Calculated properties

When InN4ScZr2 (Cmmm, #65) is calculated with rMS-RPBEl, the formation energy is -1.07 eV/atom.

When Ag2CdGeTe4 (I-42m, #121) is calculated with MACE-MPA-0 (machine-learned potential), the formation energy is -0.21 eV/atom.

When Hf3PtRh2 (P4/mmm, #123) is calculated with rev-vdW-DF2, the formation energy is -0.89 eV/atom.

When P2ScZr (P4/mmm, #123) is calculated with HSE06, the formation energy is -1.64 eV/atom.

We ran PET-OMat-S+D3(BJ) (machine-learned potential) on HfS3Se3Zr2 (P1, #1) and found that its formation energy is -1.51 eV/atom.

We ran MACE-MPA-0 (machine-learned potential) on AlCu2Pt (P4/mmm, #123) and found that its formation energy is -0.49 eV/atom.

We ran PET-OMAD-S+D3(BJ) (machine-learned potential) on InN4Sc2Y (P4mm, #99) and found that its formation energy is -1.55 eV/atom.

We ran rSCAN on Al2Br6Pb (R3, #146) (remark: doubtful: it includes the strain energy of another functional's geometry) and found that its formation energy is -1.21 eV/atom.